{"compound": "trigonal Nb2CuCS2", "space_group": "P3m1", "system": "under biaxial strain of -1.5% in the (11-20) plane, other dimensions fixed", "method": "DFT-r2SCAN", "remark": "without LO-TO splitting", "top zone-centre optical mode [1/cm]": 644}
{"compound": "monoclinic Ag2In2Se3S", "space_group": "Pm", "system": "ε_[010] = -1%, uniaxial", "method": "PET-OMat-S (machine-learned potential)", "atomic volume [Å3/atom]": 28.3}
{"compound": "trigonal MgCd3SeTe3", "space_group": "P3m1", "system": "ε_[11-20] = +0.75%, uniaxial", "method": "HSEsol", "theoretical E_g [eV]": 1.34}
{"compound": "cubic TiMo2", "space_group": "Fd-3m", "method": "EAM (force field)", "minimum optical phonon frequency ω_min at the Γ point (imaginary modes negative) [1/cm]": 88.35}
{"compound": "rhombohedral MgAl2S4", "space_group": "R-3m", "method": "vdW-DF3-opt2", "formation energy [eV atom⁻¹]": -1.34}
{"compound": "rhombohedral ScAlO3", "space_group": "R3c", "method": "DFT-r2SCAN", "formation energy [eV atom⁻¹]": -3.54}
{"compound": "K2SF6", "space_group": "Fm-3m", "method": "PET-MAD-S 1.6 (machine-learned potential)", "atomic volume [Å3/atom]": 14.9}
{"compound": "tetragonal AuAlS2", "space_group": "I-42d", "method": "LDA (VWN)", "theoretical smallest direct gap [eV]": 0.676}